DFT results

When BaSI [#71] is calculated with r2SCAN, the density is 4.111 g/cm³, the mean distance to the nearest neighbour is 2.950 Å, the lattice constant a is 4.555 Å, the lattice constant b is 6.873 Å, the lattice constant c is 15.29 Å and the mean distance from the S site to its first shell of neighbours is 2.120 Å.

When Rb2ScInI4Br2 [P-1] is calculated with r2SCAN, the density is 3.931 g/cm³, the mean distance to the nearest neighbour is 2.982 Å, the lattice constant a is 7.778 Å, the lattice constant b is 8.208 Å, the lattice constant c is 8.506 Å and the mean distance from I to its nearest neighbour is 2.926 Å.

We ran r2SCAN on NaScTiPbO$_6$ [#146] and found that its density is 5.759 g/cm³, its mean distance to the nearest neighbour is 2.013 Å, its lattice constant a is 5.364 Å, its lattice constant c is 14.54 Å, its mean distance from Pb to its 6 nearest neighbours is 2.193 Å and its mean distance from Ti to its 6 nearest neighbours is 1.993 Å.

We ran HSE06 on CsAgO$_2$ [#15] and found that its density is 4.540 g/cm³, its mean distance to the nearest neighbour is 2.243 Å, its lattice constant a is 7.210 Å, its lattice constant b is 9.975 Å, its lattice constant c is 5.835 Å and its β of the conventional cell is 108.0 °.

We ran r2SCAN on Zr$_2$CO [#160] and found that its density is 6.828 g/cm³, its mean distance to the nearest neighbour is 2.287 Å, its lattice constant a is 3.225 Å, its lattice constant c is 17.04 Å and its mean distance from the Zr site to its 6 nearest neighbours is 2.345 Å.

When Ca2Zn4S5Se [P3m1] is calculated with r2SCAN, the density is 3.422 g/cm³, the mean distance to the nearest neighbour is 2.406 Å, the lattice constant a is 4.002 Å, the lattice constant c is 20.32 Å and the mean distance from the Ca site to its 4 nearest neighbours is 2.644 Å.

We ran r2SCAN on AlB3Sb3As [Pm] and found that its density is 5.327 g/cm³, its mean distance to the nearest neighbour is 2.253 Å, its lattice constant a is 6.275 Å, its lattice constant b is 3.741 Å, its lattice constant c is 6.636 Å and its β of the conventional cell is 90.17 °.

We ran r2SCAN on Zr$_6$RhNi [#200] and found that its density is 7.471 g/cm³, its mean distance to the nearest neighbour is 2.756 Å, its lattice constant a is 5.401 Å and its mean distance from the Zr site to its 14 nearest neighbours is 3.139 Å.

We ran r2SCAN on Zr2Al3Ge [Pmm2] and found that its density is 5.143 g/cm³, its mean distance to the nearest neighbour is 2.610 Å, its lattice constant a is 3.499 Å, its lattice constant b is 4.250 Å, its lattice constant c is 7.295 Å and its mean distance from the Al site to its 3 nearest neighbours is 2.445 Å.

When PtAl6 [C2/m] is calculated with r2SCAN, the density is 5.498 g/cm³, the mean distance to the nearest neighbour is 2.702 Å, the lattice constant a is 9.085 Å, the lattice constant b is 2.892 Å, the lattice constant c is 8.240 Å and the β of the conventional cell is 95.25 °.

We ran r2SCAN on BeZnPbSiAs4 [I-4] and found that its density is 5.612 g/cm³, its mean distance to the nearest neighbour is 2.385 Å, its lattice constant a is 5.613 Å, its lattice constant c is 11.44 Å and its mean distance from the Pb site to its 4 nearest neighbours is 2.677 Å.

We ran r2SCAN on KMgSb [#194] and found that its density is 2.953 g/cm³, its mean distance to the nearest neighbour is 3.121 Å, its lattice constant a is 4.816 Å and its mean distance from the Mg site to its 3 nearest neighbours is 2.781 Å.

When HfNI [#129] is calculated with r²SCAN+D3(BJ), the density is 8.126 g/cm³, the mean distance to the nearest neighbour is 2.516 Å, the lattice constant a is 3.762 Å, the lattice constant c is 9.224 Å and the mean distance from the Hf site to its 4 nearest neighbours is 2.111 Å.

We ran r2SCAN on Cs$_3$YNb$_2$O$_8$ [#164] and found that its density is 4.623 g/cm³, its mean distance to the nearest neighbour is 2.130 Å, its lattice constant a is 6.303 Å, its lattice constant c is 8.366 Å and its mean distance from Cs to its nearest neighbour is 3.040 Å.

When CsCu$_4$S$_3$ [#123] is calculated with r2SCAN, the density is 5.317 g/cm³, the mean distance to the nearest neighbour is 2.474 Å, the lattice constant a is 3.944 Å, the lattice constant c is 9.699 Å and the mean distance from the Cs site to its 20 nearest neighbours is 3.798 Å. Experimentally, it has a = 3.975, c = 9.689 Å.

When Sn$_3$PbSi [#160] is calculated with r2SCAN, the density is 5.918 g/cm³, the mean distance to the nearest neighbour is 2.732 Å, the lattice constant a is 4.529 Å, the lattice constant c is 56.07 Å and the mean distance from the Pb site to its 4 nearest neighbours is 2.835 Å.

When Ir5Pt [P4/mmm] is calculated with r2SCAN, the density is 22.24 g/cm³, the mean distance to the nearest neighbour is 2.697 Å, the lattice constant a is 2.726 Å, the lattice constant c is 11.62 Å and the mean distance from the Pt site to its 12 nearest neighbours is 2.766 Å.

When La$_3$TlIn [#44] is calculated with r2SCAN, the density is 7.468 g/cm³, the mean distance to the nearest neighbour is 3.172 Å, the mean distance from In to its 9 nearest neighbours is 3.375 Å and the mean distance from Tl to its 9 nearest neighbours is 3.379 Å.

When LiAgSe [#216] is calculated with PBEsol, the density is 5.626 g/cm³, the mean distance to the nearest neighbour is 2.648 Å, the lattice constant a is 6.116 Å and the mean distance from the Se site to its 4 nearest neighbours is 2.648 Å.

When YAlHfN2 [C2/m] is calculated with r²SCAN+D3(BJ), the density is 7.740 g/cm³, the mean distance to the nearest neighbour is 2.163 Å, the lattice constant a is 16.53 Å, the lattice constant b is 3.143 Å, the lattice constant c is 5.452 Å and the β of the conventional cell is 102.4 °.

When ZrSc [#51] (3:3 superlattice) is calculated with r2SCAN, the density is 4.695 g/cm³, the mean distance to the nearest neighbour is 3.188 Å, the lattice constant a is 5.157 Å, the lattice constant b is 9.937 Å, the lattice constant c is 5.640 Å and the mean distance from Zr to its 12 nearest neighbours is 3.219 Å.

When Ru2NiAl3 [P4/mmm] is calculated with r2SCAN, the density is 7.378 g/cm³, the mean distance to the nearest neighbour is 2.541 Å, the lattice constant a is 2.977 Å, the lattice constant c is 8.682 Å and the mean distance from the Ni site to its 8 nearest neighbours is 2.545 Å.

We ran r2SCAN on Mg$_3$Cd$_2$HgTe$_6$ [#156] and found that its density is 5.055 g/cm³, its mean distance to the nearest neighbour is 2.816 Å, its lattice constant a is 4.609 Å, its lattice constant c is 22.57 Å and its mean distance from the Te site to its 4 nearest neighbours is 2.822 Å.

We ran PBEsol on Cu2GeS4 [I-42m] and found that its density is 4.178 g/cm³, its mean distance to the nearest neighbour is 2.230 Å, its lattice constant a is 5.062 Å, its lattice constant c is 10.17 Å and its mean distance from the Cu site to its 4 nearest neighbours is 2.227 Å.